First-principles data

DFT-r2SCAN predicts that ZnBaF4 (space group Cmc21) has an ion-clamped dielectric constant (r²SCAN) of 2.41.
DFT-r2SCAN gives Bi2S11 (space group Pmn21) an ion-clamped dielectric constant (r²SCAN) of 5.05.
DFT-r2SCAN predicts that Li2LuAlO4 (space group I-42m) has an ion-clamped dielectric constant (r²SCAN) of 3.38.
DFT-r2SCAN gives YI3 (space group R-3) an ion-clamped dielectric constant (r²SCAN) of 4.14.
DFT-r2SCAN gives GaNaO2 (space group R-3m) an ion-clamped dielectric constant (r²SCAN) of 3.30.
DFT-r2SCAN predicts that KTlTe2 (space group I4/mcm) has an ion-clamped dielectric constant (r²SCAN) of 9.30.
DFT-r2SCAN gives Cs2PbBr4 (space group I4/mmm) an ion-clamped dielectric constant (r²SCAN) of 3.42.
DFT-r2SCAN predicts that Ca3TeO6 (space group R-3) has an ion-clamped dielectric constant (r²SCAN) of 3.21.
DFT-r2SCAN gives Cs5N3Se2 (space group I4/mcm) an ion-clamped dielectric constant (r²SCAN) of 3.23.
DFT-r2SCAN predicts that PbBa2Cl6 (space group P-62m) has an ion-clamped dielectric constant (r²SCAN) of 3.68.
In experiments on LiCl (Fm-3m), the electronic permittivity is 2.75 (optical). DFT-r2SCAN predicts that wurtzite LiCl has an ion-clamped dielectric constant (r²SCAN) of 2.39.
DFT-r2SCAN gives CaZn2N2 (space group P-3m1) an ion-clamped dielectric constant (r²SCAN) of 6.97.